Relaxed structures from a DFT study of La on Hf's site next to interstitial H in HfO2 (Pca21)

They can include metastable forms and reference structures, such as a clean host or a free molecule. Learned potentials proposed many of the starting structures, and made any amorphous part.

A periodic cell (HHf47LaO96, charge -2), relaxed in r2SCAN:
145
Lattice="-5.2462 -10.0603 5.0588 -5.2462 5.0301 -10.1176 5.2462 -5.0301 -10.1176" pbc="T T T"
Hf -0.17 -1.19 -17.697
O -1.403 -4.85 -16.474
O -1.415 0.194 -16.428
O -3.306 -2.881 -15.862
O -0.699 -2.155 -15.865
Hf -2.455 -6.191 -15.197
Hf 0.17 -3.856 -15.152
Hf -2.455 -1.181 -15.165
O -1.312 -4.75 -13.973
O -3.879 -5.255 -13.922
O -3.856 -0.204 -13.907
O -1.227 0.207 -13.908
O -2.041 -7.282 -13.455
O -4.548 -2.87 -13.353
O -4.602 -7.937 -13.329
O 0.704 -2.832 -13.33
O -1.939 -2.128 -13.319
Hf -2.822 -8.92 -12.656
Hf -5.423 -6.207 -12.659
Hf -2.775 -3.88 -12.661
La -0.049 -6.383 -12.6
Hf 2.507 -3.82 -12.614
Hf -0.168 -1.16 -12.64
Hf -2.795 1.165 -12.648
O -4.057 -10.258 -11.373
O -1.449 -9.929 -11.381
O -4.032 -5.231 -11.41
O 3.915 -4.794 -11.358
O -4.022 -0.197 -11.384
O -1.4 0.216 -11.367
O 1.364 -5.106 -11.274
O -1.444 -4.782 -11.308
O -5.951 -2.175 -10.873
O -3.324 -7.901 -10.832
O -5.948 -7.194 -10.817
O -3.328 -2.857 -10.84
O 1.924 -2.785 -10.805
O -0.68 -2.139 -10.829
O -3.304 2.166 -10.83
O -0.738 -7.198 -10.465
Hf 0.2 -8.935 -10.168
Hf -5.081 -3.865 -10.165
Hf -2.466 -11.241 -10.105
Hf -5.081 -8.89 -10.121
Hf -2.462 -6.204 -10.088
Hf 2.837 -6.16 -10.093
Hf 0.178 -3.831 -10.096
Hf -2.449 -1.176 -10.133
Hf -5.067 1.172 -10.111
O -3.845 -10.248 -8.85
O -1.219 -9.843 -8.858
O -3.88 -5.243 -8.887
O -6.469 -4.841 -8.886
O -6.441 0.174 -8.864
O 1.413 -5.232 -8.808
O -1.195 -4.846 -8.842
O 4.03 -4.829 -8.833
O -3.817 -0.197 -8.845
O -1.218 0.199 -8.829
O -4.561 -2.872 -8.402
O -1.884 -2.193 -8.379
O -1.909 -12.194 -8.29
O -4.557 -7.909 -8.297
O -7.171 -7.198 -8.299
O 3.322 -7.192 -8.265
O 0.691 -2.869 -8.257
O -7.162 -2.17 -8.289
O -4.546 2.151 -8.281
O 0.699 -7.933 -8.244
O -2.004 -7.128 -8.146
Hf -2.771 -3.882 -7.69
Hf -0.156 -11.211 -7.596
Hf -2.794 -8.883 -7.575
Hf 2.459 -8.898 -7.59
Hf -5.43 -6.211 -7.624
Hf -0.163 -6.229 -7.597
Hf -8.043 -3.85 -7.603
Hf 2.448 -3.858 -7.57
Hf -5.381 -1.191 -7.582
Hf -0.212 -1.174 -7.553
Hf -2.787 1.156 -7.548
O -3.992 -5.258 -6.372
O -6.639 -4.85 -6.371
O 1.222 -10.25 -6.327
O -4.03 -10.228 -6.317
O -1.393 -9.846 -6.325
O -9.228 -5.222 -6.305
O 1.216 -5.243 -6.308
O -1.402 -4.821 -6.329
O -4.072 -0.176 -6.308
O -1.448 0.146 -6.286
O -3.343 -2.798 -6.11
O -0.693 -12.197 -5.753
O -5.924 -7.184 -5.771
O -8.593 -2.855 -5.801
O 1.919 -2.878 -5.751
O -5.965 -2.191 -5.796
O -3.336 2.199 -5.79
O -3.315 -7.917 -5.715
O -0.68 -7.175 -5.723
O -0.73 -2.188 -5.716
Hf -5.015 -3.892 -5.183
Hf 0.183 -13.903 -5.062
Hf 0.178 -8.887 -5.051
Hf -7.678 -6.199 -5.065
Hf -2.44 -6.204 -5.075
Hf 0.161 -3.88 -5.058
Hf -2.452 -11.193 -5.044
Hf -5.082 -8.883 -5.035
Hf -2.534 -1.342 -4.926
O -4.014 -2.693 -3.856
O -3.856 -10.254 -3.776
O -1.227 -9.844 -3.789
O -3.893 -5.251 -3.812
O -9.087 -5.245 -3.794
O -6.44 -4.806 -3.834
O -1.252 -4.831 -3.802
O -3.705 -0.013 -3.838
O -1.164 0.168 -3.752
O -1.944 -12.212 -3.226
O -4.563 -7.901 -3.198
O -7.163 -7.194 -3.245
O -1.94 -7.185 -3.228
O 0.719 -2.88 -3.233
O -1.836 -2.169 -3.081
Hf -2.81 -8.877 -2.512
Hf -5.424 -6.178 -2.532
Hf -0.179 -6.19 -2.543
Hf -2.886 -3.887 -2.488
Hf -0.122 -1.175 -2.501
H -4.937 -3.623 -2.037
O -4.047 -10.284 -1.253
O -1.414 -9.889 -1.285
O -1.373 -4.808 -1.269
O -3.915 -5.412 -1.232
O -5.948 -7.219 -0.7
O -3.288 -2.837 -0.681
O -3.288 -7.977 -0.648
O -0.645 -2.12 -0.624
Hf -2.462 -11.23 -0.008
Hf -5.105 -8.918 0.01
Hf -2.418 -6.234 0
O -3.824 -10.267 1.276
O -3.828 -5.233 1.262
O -4.559 -7.896 1.826
